Calculated properties

Gd2Ni3Si5 (space group Ibam) was studied in r2SCAN, where its number of electrons in occupied 5d states per Gd atom equals 2.5, its occupied Gd 5d band centre relative to EF equals -3.33 eV, its number of electrons in occupied 4f states per Gd atom equals 7.1, its occupied Gd 4f band centre relative to EF equals -5.09 eV, its number of electrons in occupied 3d states per Ni atom equals 8.9 and its occupied Ni 3d band centre relative to EF equals -2.76 eV.

Zn₃Sb₂(NH₃)₁₂S₈·2NH₃ (space group P1̄) was studied in r2SCAN+rVV10, where its number of electrons in occupied 3d states per Zn atom equals 10, its normalized first moment of the occupied Zn 3d projected density of states about the VBM equals -4.99 eV, its number of electrons in occupied 5s states per Sb atom equals 1.3, its normalized first moment of the occupied Sb 5s projected density of states about the VBM equals -10.37 eV, its number of electrons in occupied 5p states per Sb atom equals 2.5 and its normalized first moment of the occupied Sb 5p projected density of states about the VBM equals -5.46 eV.

Within r2SCAN, Rh3ZnIn3 (space group R-3m) is found to have a number of electrons in occupied 5p states per In atom of 2.1 and an occupied In 5p band centre relative to EF of -3.86 eV.

SnAlPd₄Ba₂ (space group P3̄m1) was studied in r2SCAN, where its number of electrons in occupied 5p states per Ba atom equals 6.0, its occupied Ba 5p band centre relative to EF equals -13.84 eV, its number of electrons in occupied 4d states per Pd atom equals 9.5, its occupied Pd 4d band centre relative to EF equals -3.01 eV, its number of electrons in occupied 3p states per Al atom equals 2.3 and its occupied Al 3p band centre relative to EF equals -2.51 eV.

Within r2SCAN+U+rVV10, VSnInF₆ (space group P1) is found to have a number of electrons in occupied 5p states per Sn atom of 0.8, a normalized first moment of the occupied Sn 5p projected density of states about the VBM of -4.49 eV, a number of electrons in occupied 3d states per V atom of 2.9, a normalized first moment of the occupied V 3d projected density of states about the VBM of -2.48 eV, a number of electrons in occupied 2p states per F atom of 5.6 and a normalized first moment of the occupied F 2p projected density of states about the VBM of -4.99 eV.

Within r2SCAN+rVV10, HgC3NH4Cl2 (space group P-1) is found to have a number of electrons in occupied 2p states per C atom of 2.9, a normalized first moment of the occupied C 2p projected density of states about the VBM of -4.84 eV, a number of electrons in occupied 3p states per Cl atom of 5.6 and a normalized first moment of the occupied Cl 3p projected density of states about the VBM of -1.85 eV.

C₁₃H₁₄N₂O₂S (space group P2₁) was studied in r2SCAN+rVV10, where its number of electrons in occupied 2p states per C atom equals 2.9, its normalized first moment of the occupied C 2p projected density of states about the VBM equals -4.73 eV, its number of electrons in occupied 1s states per H atom equals 0.7, its normalized first moment of the occupied H 1s projected density of states about the VBM equals -5.76 eV, its number of electrons in occupied 2p states per O atom equals 4.8 and its normalized first moment of the occupied O 2p projected density of states about the VBM equals -3.42 eV.

Ra2MgBi2 (space group Ibam) was studied in r2SCAN+rVV10, where its number of electrons in occupied 6s states per Bi atom equals 1.9, its normalized first moment of the occupied Bi 6s projected density of states about the VBM equals -9.84 eV, its number of electrons in occupied 6p states per Bi atom equals 4.9 and its normalized first moment of the occupied Bi 6p projected density of states about the VBM equals -1.34 eV.

Within r2SCAN, SnGa₃Cu₄Y₂ (space group P4̄m2) is found to have a number of electrons in occupied 4d states per Y atom of 2.1, an occupied Y 4d band centre relative to EF of -2.30 eV, a number of electrons in occupied 3d states per Cu atom of 9.7, an occupied Cu 3d band centre relative to EF of -3.44 eV, a number of electrons in occupied 4s states per Ga atom of 1.2 and an occupied Ga 4s band centre relative to EF of -6.69 eV.

In₅La₄Ba (space group P4/mmm) was studied in r2SCAN, where its number of electrons in occupied 5s states per In atom equals 1.3, its occupied In 5s band centre relative to EF equals -5.30 eV, its number of electrons in occupied 5p states per In atom equals 2.1 and its occupied In 5p band centre relative to EF equals -1.40 eV.

C₄H₈Cl₃MnN (space group Cmc2₁) was studied in r2SCAN+rVV10, where its number of electrons in occupied 2p states per N atom equals 3.5, its normalized first moment of the occupied N 2p projected density of states about the VBM equals -7.95 eV, its number of electrons in occupied 1s states per H atom equals 0.6, its normalized first moment of the occupied H 1s projected density of states about the VBM equals -6.61 eV, its number of electrons in occupied 3d states per Mn atom equals 5.2 and its normalized first moment of the occupied Mn 3d projected density of states about the VBM equals -2.05 eV.

AuPd₁₄Ni (space group Amm2) was studied in r2SCAN, where its number of electrons in occupied 3d states per Ni atom equals 8.6, its occupied Ni 3d band centre relative to EF equals -2.44 eV, its number of electrons in occupied 4d states per Pd atom equals 9.3, its occupied Pd 4d band centre relative to EF equals -2.55 eV, its number of electrons in occupied 5d states per Au atom equals 9.7 and its occupied Au 5d band centre relative to EF equals -4.30 eV.

RhLaS (space group P6̄m2) was studied in r2SCAN, where its number of electrons in occupied 5d states per La atom equals 2.0, its occupied La 5d band centre relative to EF equals -3.28 eV, its number of electrons in occupied 4f states per La atom equals 0.3, its occupied La 4f band centre relative to EF equals -1.98 eV, its number of electrons in occupied 4d states per Rh atom equals 8.4 and its occupied Rh 4d band centre relative to EF equals -2.24 eV.

Within r2SCAN, PtCoGe (space group P2₁/m) is found to have a number of electrons in occupied 3d states per Co atom of 7.8, an occupied Co 3d band centre relative to EF of -2.29 eV, a number of electrons in occupied 5d states per Pt atom of 9.0, an occupied Pt 5d band centre relative to EF of -3.83 eV, a number of electrons in occupied 4s states per Ge atom of 1.5 and an occupied Ge 4s band centre relative to EF of -9.69 eV.

IrNiTi₂ (space group Fmmm) was studied in r2SCAN, where its number of electrons in occupied 3d states per Ti atom equals 2.9, its occupied Ti 3d band centre relative to EF equals -2.57 eV, its number of electrons in occupied 3d states per Ni atom equals 8.8, its occupied Ni 3d band centre relative to EF equals -2.25 eV, its number of electrons in occupied 5d states per Ir atom equals 7.9 and its occupied Ir 5d band centre relative to EF equals -4.01 eV.

Ba2CoTeO6 (space group C2/m) was studied in r2SCAN+U, where its number of electrons in occupied 5p states per Te atom equals 1.2, its normalized first moment of the occupied Te 5p projected density of states about the VBM equals -5.73 eV, its number of electrons in occupied 2p states per O atom equals 5.2 and its normalized first moment of the occupied O 2p projected density of states about the VBM equals -2.59 eV.

Sn₄CuV (space group P4/mcc) was studied in r2SCAN, where its number of electrons in occupied 5p states per Sn atom equals 2.6 and its occupied Sn 5p band centre relative to EF equals -3.48 eV.

Within r2SCAN, Ca2HfIr4Ge3 (space group P-4m2) is found to have a number of electrons in occupied 5d states per Hf atom of 3.0, an occupied Hf 5d band centre relative to EF of -3.17 eV, a number of electrons in occupied 5d states per Ir atom of 8.2, an occupied Ir 5d band centre relative to EF of -3.05 eV, a number of electrons in occupied 4s states per Ge atom of 1.4 and an occupied Ge 4s band centre relative to EF of -9.66 eV.

Within r2SCAN, RhPdTeO₆ (space group P3̄1c) is found to have a number of electrons in occupied 5p states per Te atom of 1.3, an occupied Te 5p band centre relative to EF of -6.90 eV, a number of electrons in occupied 2p states per O atom of 4.9 and an occupied O 2p band centre relative to EF of -4.26 eV.

Within r2SCAN+U+rVV10, Mn₂CuO₆ (space group P3̄1m) is found to have a number of electrons in occupied 3d states per Cu atom of 9.0, an occupied Cu 3d band centre relative to EF of -4.32 eV, a number of electrons in occupied 3d states per Mn atom of 4.8, an occupied Mn 3d band centre relative to EF of -3.92 eV, a number of electrons in occupied 2p states per O atom of 4.8 and an occupied O 2p band centre relative to EF of -2.89 eV.

Within r2SCAN+U+rVV10, NH₄VO(PO₄)·H₂O (space group P2₁) is found to have a number of electrons in occupied 3p states per P atom of 1.1, a normalized first moment of the occupied P 3p projected density of states about the VBM of -6.00 eV, a number of electrons in occupied 2p states per O atom of 5.0 and a normalized first moment of the occupied O 2p projected density of states about the VBM of -4.07 eV.

NbVSn (space group I4mm) was studied in r2SCAN, where its number of electrons in occupied 4d states per Nb atom equals 4.5, its occupied Nb 4d band centre relative to EF equals -2.07 eV, its number of electrons in occupied 3d states per V atom equals 3.9, its occupied V 3d band centre relative to EF equals -1.55 eV, its number of electrons in occupied 5s states per Sn atom equals 1.3 and its occupied Sn 5s band centre relative to EF equals -8.40 eV.

Within r2SCAN, Ca3Zn4In2 (space group C2/m) is found to have a number of electrons in occupied 3d states per Zn atom of 10, an occupied Zn 3d band centre relative to EF of -7.28 eV, a number of electrons in occupied 5s states per In atom of 1.6, an occupied In 5s band centre relative to EF of -5.49 eV, a number of electrons in occupied 5p states per In atom of 3.5 and an occupied In 5p band centre relative to EF of -1.79 eV.

AlVHf₂ (space group P4/mmm) was studied in r2SCAN, where its number of electrons in occupied 5d states per Hf atom equals 3.2, its occupied Hf 5d band centre relative to EF equals -2.00 eV, its number of electrons in occupied 3d states per V atom equals 3.8, its occupied V 3d band centre relative to EF equals -1.54 eV, its number of electrons in occupied 3p states per Al atom equals 2.4 and its occupied Al 3p band centre relative to EF equals -2.81 eV.